tetragonal trinickel phosphide; r2SCAN; bulk modulus: 221 GPa [experiment: bulk modulus = 195 GPa (schreibersite, 298 K, isothermal, third-order Birch-Murnaghan fit, powder and single-crystal data, synchrotron XRD compression)]
triclinic Cu23Ag17 [P1]; r2SCAN; bulk modulus: 127 GPa
monoclinic monocalcium aluminate (CaAl2O4) [P2_1/m]; r2SCAN; bulk modulus: 169 GPa
ZrNbGe [I4/mmm]; r2SCAN; bulk modulus: 152 GPa
tetragonal Pt3Al [P4/mbm]; r2SCAN; bulk modulus: 242 GPa
cubic ordered ZnTe0.125Se0.875 [F-43m]; r2SCAN; bulk modulus: 63 GPa
Nb2AlC MAX phase [P63/mmc]; r2SCAN; bulk modulus: 185 GPa [experiment: bulk modulus = 208 GPa (anvil cell compression)]
Cu3ScO6 [Cmmm]; r2SCAN; bulk modulus: 194 GPa
Sn3Ge [P-4m2]; r2SCAN; bulk modulus: 48 GPa
monoclinic Ni5O6 [C2/m]; r2SCAN; bulk modulus: 171 GPa
SrPdPtBi2 [P21/m]; r²SCAN+rVV10; bulk modulus: 79 GPa
orthorhombic silver metasilicate (Ag2SiO3) [P2_12_12_1]; r2SCAN; bulk modulus: 98 GPa